Calculated properties

formula  symmetry  case  method  remark  result
CH2-bridged OSG (SiCOH) with CH2 at 25% of the bridging sites (modeled as Si32C16O48H32)  -  one CO molecule, at one cell's lowest site, centred 3.26 Å from the nearest atom of the undisturbed glass, closest contact O to H 3.07 Å  r2SCAN on r2SCAN+rVV10 geometries  not checked against measurements; the glass is a bond-switching model  ΔE_sol (free gas → dissolved state, negative if exothermic) -0.10 eV
VN  P-6m2  Cu on N's site  DFT (r2SCAN)  not checked against measurements  dissolution energy of Cu with bulk Cu and N2 as reference states 8.90 eV
additional bismuth atom in the amorphous Ta2N matrix  -  relaxed from the largest voids, mean over sites  PBEsol on r2SCAN geometries  not checked against measurements; a learned potential made the glass; the glass settled further at some sites  formation energy with μ_Bi = E(bulk Bi) 0.78 eV
TiB2  P6/mmm  Ni on Ti's site, rich limits set by the pure elements or spontaneous vacancies, ignoring other compounds  optB86b-vdW on r2SCAN geometries  not checked against measurements; may not be converged with the cell's size  dissolution energy of Ni from bulk Ni (Ti-rich) 4.58 eV; dissolution energy of Ni from bulk Ni (B-rich) 1.29 eV
an extra Tl atom in amorphous InGaZnO4  -  charge +3, Fermi level at mid-gap, mean over cells' lowest sites  DFT (r2SCAN)  not checked against measurements; a learned potential made the glass  formation energy with μ_Tl = E(bulk Tl) -0.42 eV; solution energy with a gas-phase Tl atom as reference -2.50 eV
additional iridium atom in the amorphous Al2O3 matrix  -  charge -1, Fermi level at mid-gap, mean over cells' lowest sites  r2SCAN+rVV10 on r2SCAN geometries  not checked against measurements; a learned potential made the glass  formation energy with μ_Ir = E(bulk Ir) 4.67 eV; solution energy with a gas-phase Ir atom as reference -2.90 eV
cubic TaC  Fm-3m, No. 225  O(i) center, most stable site, O next to 1 C, O taken from O2 gas  PBEsol on rescaled r2SCAN geometries  not checked against measurements  solution energy E_sol excluding zero-point energy 2.14 eV; solution energy with zero-point vibrational energy (ZPVE) evaluated at the r2SCAN level 2.21 eV
hydrogenated amorphous silicon carbon nitride (SiCN:H) with 39 at.% H (model composition Si36N22C28H54)  -  one triplet O2 molecule, at one cell's lowest site, centred 2.79 Å from the nearest atom of the undisturbed glass, closest contact O to H 2.67 Å  PBE0-D3(BJ) on r2SCAN+rVV10 geometries  not checked against measurements; the glass is a bond-switching model; the search can miss sites where the gas takes an electron or reacts  ΔE_sol (free gas → dissolved state, negative if exothermic) -0.21 eV
TaN  P-6m2  interstitial Al  PBEsol on r2SCAN geometries  not checked against measurements  heat of solution of Al from bulk aluminum 9.45 eV
additional hafnium atom in the amorphous TiN matrix  -  relaxed from the largest voids, mean over sites  RPBE on r2SCAN geometries  not checked against measurements; a learned potential made the glass; the glass settled further at some sites  formation energy with μ_Hf = E(bulk Hf) -0.55 eV
additional ruthenium atom in the amorphous Si2N2O matrix  -  charge +3, Fermi level at mid-gap, mean over cells' lowest sites  r2SCAN+rVV10 on r2SCAN geometries  not checked against measurements; a learned potential made the glass; the guest binds to a flaw of the glass in some cells  formation energy with μ_Ru = E(bulk Ru) 7.95 eV; solution energy with a gas-phase Ru atom as reference 1.28 eV
AuAl2  Fm-3m  C trapped at a vacancy of Al, C next to 4 Al and 1 Au, host Au displaced off the lattice sites, including the vacancy's formation, C taken from CH4 with release of H2, removed Al referred to the pure element  DFT (r2SCAN)  not checked against measurements  solution energy E_sol excluding zero-point energy 5.10 eV; dissolution energy including zero-point vibrational energy 4.51 eV
TiSi2  Fddd  He trapped at a vacancy of Si, He next to 1 Ti, including the vacancy's formation, He taken from He gas, removed Si referred to the pure element  DFT (r2SCAN)  not checked against measurements  solution energy E_sol excluding zero-point energy 3.75 eV; dissolution energy including zero-point vibrational energy 3.84 eV
a-SiBCN (8 at.% H, Si28B24N54C8H10 supercell)  -  one CO2 molecule, at one cell's lowest site, centred 2.62 Å from the nearest atom of the undisturbed glass, closest contact O to H 2.07 Å  r2SCAN on r2SCAN+rVV10 geometries  not checked against measurements; the glass is a bond-switching model; for the intact gas, which may also react with the glass  ΔE_sol (free gas → dissolved state, negative if exothermic) 0.09 eV
single Cu impurity atom in densified SiO2 glass  -  charge -1, Fermi level at mid-gap, mean over cells' lowest sites  HSE06 on r2SCAN geometries  not checked against measurements; the glass is a bond-switching model  solution energy with a gas-phase Cu atom as reference 1.10 eV
additional ruthenium atom in the amorphous HfO2 matrix  -  charge 0, mean over cells' lowest sites  r2SCAN+rVV10 on r2SCAN geometries  not checked against measurements; a learned potential made the glass  formation energy with μ_Ru = E(bulk Ru) 2.87 eV; solution energy with a gas-phase Ru atom as reference -3.80 eV
hexagonal Ti3SiC2  P6_3/mmc, No. 194  Ru(Ti) center, the lowest of the inequivalent sites  PBEsol on r2SCAN geometries  not checked against measurements  Ru impurity formation energy, referenced to bulk Ru and bulk Ti 1.90 eV
WN  Pm-3m  Ni on N's site, rich limits set by the pure elements or spontaneous vacancies, ignoring other compounds  RPBE on r2SCAN geometries  not checked against measurements  dissolution energy of Ni from bulk Ni (W-rich) 1.95 eV; dissolution energy of Ni from bulk Ni (N-rich) 2.43 eV
orthorhombic MoN  Pnma, No. 62  Cu(Mo) center  DFT (r2SCAN)  not checked against measurements; the perfect host can distort, which makes this less sure  Cu impurity formation energy, referenced to bulk Cu and bulk Mo 2.05 eV
cubic CoSi2  Fm-3m, No. 225  W(i) center  PBEsol on r2SCAN geometries  not checked against measurements  heat of solution of W from bulk tungsten 0.71 eV
amorphous SiO2 network  -  one triplet O2 molecule, at one cell's lowest site, centred 3.18 Å from the nearest atom of the undisturbed glass, closest contact O to O 3.11 Å  PBE0-D3(BJ) on r2SCAN+rVV10 geometries  not checked against measurements; a learned potential made the glass; the search can miss sites where the gas takes an electron or reacts  ΔE_sol (free gas → dissolved state, negative if exothermic) -0.26 eV
cubic RuAl  Pm-3m, No. 221  nitrogen trapped by the aluminum vacancy, N next to 1 Al and 4 Ru, one Ru atom moved from its own site to a site of Al, including the vacancy's formation, N taken from N2 gas, removed Al referred to the pure element  PBEsol on rescaled r2SCAN geometries  not checked against measurements  solution energy E_sol excluding zero-point energy 3.58 eV; solution energy with zero-point vibrational energy (ZPVE) evaluated at the r2SCAN level 3.62 eV
tetragonal CuAl2  I4/mcm, No. 140  Li(Al) center, rich limits set by the pure elements or spontaneous vacancies, ignoring other compounds  optB86b-vdW on r2SCAN geometries  not checked against measurements  dissolution energy of Li from bulk Li (Cu-rich) -0.15 eV; dissolution energy of Li from bulk Li (Al-rich) 0.09 eV
TaSi2  P6222  Na on Ta's site  RPBE on r2SCAN geometries  not checked against measurements  Na impurity formation energy, referenced to bulk Na and bulk Ta 3.78 eV